First-principles data

tetragonal Y2NiZn [P4/mmm, #123], (1 1 0) face, 9.7 Å film by r²SCAN => average nearest-neighbor distance 2.778 angstrom, slab thickness between the outermost nuclei 7.457 angstrom, minimum nearest-neighbour distance 2.670 angstrom
orthorhombic TiMo3Se8 [Pmm2, #25], neutral Ti-on-Mo antisite (site 3 of 3), 48-atom cell by vdW-DF3-opt2 => density of states within about 0.4 eV of the Fermi energy 0.502 states/eV per atom
CoPd2Al3 [P4/mmm], Au substituting for Co, 1 in 4 by PBEsol+DMFT => largest long-lived d-shell local moment in the paramagnetic state 0.443 μB, highest instantaneous on-site magnetic moment of the d electrons 1.363 μB
tetragonal Hf5Zn [P4/mmm, #123], (1 1 0) face, 6.7 Å film by r2SCAN+D3(BJ) => density of states within about 0.2 eV of the Fermi energy 1.324 states/eV per atom
tetragonal Pt4Ni3Sn [I4/mmm, #139], (1 0 0) face, 3.9 Å film by GGA-PBEsol => average nearest-neighbor distance 2.550 angstrom, slab thickness between the outermost nuclei 2.927 angstrom, minimum nearest-neighbour distance 2.504 angstrom
orthorhombic K2Ni4Te3Se [Amm2, #38] by MS1 (remark: doubtful: it includes the strain energy of another functional's geometry) => energy of mixing ΔE_mix (reference states: KNi2Te2 and KNi2Se2, both in space group I4/mmm) -6.196 meV atom⁻¹
tetragonal Au8Ge [I4/mmm, #139], (1 1 0) face, 12.3 Å film by EV93 => vacuum work function 4.21 eV
L10 FeNi by DFT-LDA (remark: doubtful: it includes the strain energy of another functional's geometry) => ΔE_mix vs. Fm-3m Ni and Fm-3m Fe -97.50 meV atom⁻¹
trigonal Mg2Ti4CN [P-3m1, #164], (11-20) face, 4.6 Å film by GGA-PBEsol => vacuum work function 3.48 eV
tetragonal Be2CuGaS4 [I-42m, #121], Sn-on-Ga substitution, 1 in 4 by r²SCAN => computed largest energy gap near the Fermi level 0.995 eV, computed energy gap between occupied and unoccupied states 0.000 eV
V2Se3 [P-1] by HSE (remark: not the ground state) => total magnetic moment per atom 0.80 μ_B/atom
monoclinic Ba4Ge2O [P21/m, #11], Al-on-Ge substitution (site 1 of 2), 1 in 8 by HSE => substitutional energy 1.14 eV